HSE run on Na2AgAuS2 [P-6m2, no. 187] finished: lowest optical phonon frequency at Γ (imaginary shown as negative) = 15.79 cm⁻¹
OFR2 run on CoPt3 [R-3m] finished: N(E) within ~0.2 eV of EF = 1.095 states/eV per atom, ⟨vF⟩ = 4.173 10⁵ m/s, spin polarization near the Fermi level = -19.34 %, maximum local spin moment = 2.032 μB [observed: CoPt3 (Cu3Au type, Pm-3m): ordered moment = 1.64 μB (for Co, atomically ordered)]
r²SCAN run on Ga4Te5Se [P1, no. 1] finished: hole effective mass (harmonic mean over directions) = 0.314 m₀, maximum zone-centre vibrational frequency of the computational cell = 260.3 cm⁻¹, Ga2Se3–Ga2Te3 mixing energy (Cc endmembers as reference) = 3.482 meV per atom
MACE-MPA-0 (machine-learned potential) run on KAuP2 [Cm] finished: E_form = -0.3 eV per atom